r²SCAN+rVV10 gives wurtzite LiBr a shear modulus of 7 GPa and an elastic modulus of 19 GPa. Experimentally, LiBr (NaCl structure, Fm-3m) has a Young's modulus of 37.67 GPa (polycrystal, 298 K, Voigt-Reuss-Hill average of single-crystal constants, from single-crystal elastic constants). Experimentally, LiBr (rock salt, Fm-3m) has a shear modulus of 15.06 GPa (295 K, Hill average of single-crystal elastic constants, ultrasonic pulse).

DFT (LDA) gives NiRhIr₂Pt₂ [P2/m] a shear modulus of 135 GPa and an elastic modulus of 357 GPa.

DFT-r2SCAN gives Zn₁₅Os(CO₃)₁₆ [R-3] a shear modulus of 59 GPa and an elastic modulus of 155 GPa.

r²SCAN+rVV10 gives Pt₂Se₃ [R-3m] a shear modulus of 34 GPa and an elastic modulus of 86 GPa.

r²SCAN+rVV10 predicts that KVN2 [C2/c] has a shear modulus of 20 GPa and an elastic modulus of 51 GPa.

DFT-r2SCAN gives Sc₃Sb₂Se [Immm] a shear modulus of 46 GPa and an elastic modulus of 115 GPa.

DFT-r2SCAN predicts that PbHf₂Ge₉O₂₄ [P-31m] has a shear modulus of 125 GPa and an elastic modulus of 317 GPa.

DFT-r2SCAN predicts that TiFeGe [Pnma] has a shear modulus of 79 GPa and an elastic modulus of 199 GPa.

r²SCAN+rVV10 gives SnGe₄Si₃ [P-43m] a shear modulus of 54 GPa and an elastic modulus of 132 GPa.

r²SCAN+rVV10 predicts that BaEr₂Se₄ [Pnma] has a shear modulus of 32 GPa and an elastic modulus of 82 GPa.

DFT-r2SCAN predicts that Hf₃Zn₂C₂ [R-3m] has a shear modulus of 82 GPa and an elastic modulus of 205 GPa.

DFT-r2SCAN predicts that A15 Nb₃Ir has a shear modulus of 111 GPa and an elastic modulus of 288 GPa.

DFT-r2SCAN gives RuGa₃ [P4₂/mnm] a shear modulus of 71 GPa and an elastic modulus of 179 GPa.

DFT-r2SCAN gives Mn3Pt4Al [P4/mmm] a shear modulus of 93 GPa and an elastic modulus of 238 GPa.

DFT-r2SCAN gives PaHfC₂ [R-3m] a shear modulus of 133 GPa and an elastic modulus of 331 GPa.

DFT-r2SCAN gives Sc₂PtSi₆ [Cmmm] a shear modulus of 72 GPa and an elastic modulus of 175 GPa.

DFT-PBEsol gives Sc₃Ni₇B₂ [P6₃/mmc] a shear modulus of 87 GPa and an elastic modulus of 224 GPa.

DFT-r2SCAN gives Sr₅Nb₄O₁₅ [P-3c1] a shear modulus of 67 GPa and an elastic modulus of 171 GPa.

DFT-r2SCAN predicts that In₃Al₅O₁₂ [Ia-3d] has a shear modulus of 95 GPa and an elastic modulus of 243 GPa.

r²SCAN+rVV10 predicts that SrGeOSe₂ [P2₁2₁2₁] has a shear modulus of 18 GPa and an elastic modulus of 45 GPa.

r²SCAN+rVV10 predicts that Mg₁₂AsTe₁₀Br [P-42m] has a shear modulus of 13 GPa and an elastic modulus of 34 GPa.

DFT-r2SCAN gives Au₇Al₄S₁₀ [Ibam] a shear modulus of 15 GPa and an elastic modulus of 37 GPa.

DFT-r2SCAN gives CoIr₃Be₄ [Im-3m] a shear modulus of 120 GPa and an elastic modulus of 308 GPa.

DFT-r2SCAN predicts that AuTa₁₄C₇S₁₄ [R-3] has a shear modulus of 27 GPa and an elastic modulus of 71 GPa.